Crystal, Space group, System, Theory, Result
BaMg2As2O8, R-3, "Sn substituting for As, 1 in 8", HSE, calculated largest energy gap near the Fermi level 3.603 eV; calculated HOMO-LUMO gap 1.774 eV; net spin magnetic moment per cell 1 μB; maximum local spin moment 0.701 μB
Hg2Zn5S6Se, #1, -, DFT-LDA, calculated largest energy gap near the Fermi level 0.568 eV; calculated HOMO-LUMO gap 0.568 eV